Compound; System; Method; Remark; log10 of the relative uptake rate on Ru(0001) versus SiOCH at 150 °C; log10 of the relative uptake rate on Ru(0001) versus SiOCH at 250 °C; log10 of the relative uptake rate on Ru(0001) versus SiOCH at 350 °C
bare Ru(0001) versus methylated amorphous SiO2 (a model of SiOCH), with 2.8 Si-CH3 and 1.4 OH per nm²; "initial uptake of bis(cyclopentadienyl)ruthenium after the inhibitor 3-hexyne (100 Pa; a layer with a one-molecule gap in each cell wherever it stays), partial pressure of the precursor: 10 Pa"; transition-state theory on r2SCAN+rVV10 (no better than guessing on published processes); "this method missed its lab check on sticking probabilities; first steps on ideal surfaces, not a film's selectivity; one patch of a glass that a learned potential made; the slab may have a lower form; this approach missed its lab check on selectivity; uptake on Ru(0001) is rough; uptake on SiOCH may be too low"; 14.1; 10.5; 8.1